Calculations on Sr2SbH in P4/nmm (300 K) with r2SCAN+rVV10 yield a median free path (heat carriers) of 17 nm, a median speed (heat carriers) of 1.8 km/s and a median lifetime (heat carriers) of 10 ps.

With r²SCAN, we obtain for Na3BN2 in P21/c (at 300 K) a median free path (heat carriers) of 16 nm, a median speed (heat carriers) of 3.2 km/s and a median lifetime (heat carriers) of 3.8 ps.

Calculations on alpha-TeO2 (300 K) with r²SCAN yield a median free path (heat carriers) of 17 nm, a median speed (heat carriers) of 2.1 km/s and a median lifetime (heat carriers) of 8.5 ps.

With r2SCAN+rVV10, we obtain for SnBeAg2Se4 in I-42m (300 K) a median free path (heat carriers) of 6.1 nm, a median speed (heat carriers) of 1.6 km/s and a median lifetime (heat carriers) of 3.5 ps.

With r²SCAN, we obtain for PtRb2C2 in P-3m1 (300 K) a median free path (heat carriers) of 18 nm, a median speed (heat carriers) of 6.0 km/s and a median lifetime (heat carriers) of 4.0 ps.

Calculations on orthorhombic CrErO3 (600 K) with r2SCAN+U yield a median free path (heat carriers) of 36 nm, a median speed (heat carriers) of 3.1 km/s and a median lifetime (heat carriers) of 11 ps.

With r²SCAN, we obtain for W2ErLiO8 in P2/c (300 K) a median free path (heat carriers) of 4.0 nm, a median speed (heat carriers) of 1.9 km/s and a median lifetime (heat carriers) of 2.3 ps.

With r²SCAN, we obtain for TaGaSr2O6 in C2/m (300 K) a median free path (heat carriers) of 3.9 nm, a median speed (heat carriers) of 2.9 km/s and a median lifetime (heat carriers) of 1.8 ps.

With r²SCAN, we obtain for hexagonal YPO4 in P6222 (at 300 K) a median free path (heat carriers) of 18 nm, a median speed (heat carriers) of 3.5 km/s and a median lifetime (heat carriers) of 4.5 ps.

With r2SCAN+U, we obtain for V3TiO8 in P1 (300 K) a median free path (heat carriers) of 36 nm, a median speed (heat carriers) of 3.7 km/s and a median lifetime (heat carriers) of 7.5 ps.

Calculations on CuZn2P2O8 in P-1 (300 K) with r²SCAN yield a median free path (heat carriers) of 48 nm, a median speed (heat carriers) of 3.0 km/s and a median lifetime (heat carriers) of 12 ps.

Calculations on Ac2(CN2)S2 in C2/m (at 600 K) with r²SCAN yield a median free path (heat carriers) of 24 nm, a median speed (heat carriers) of 2.1 km/s and a median lifetime (heat carriers) of 11 ps.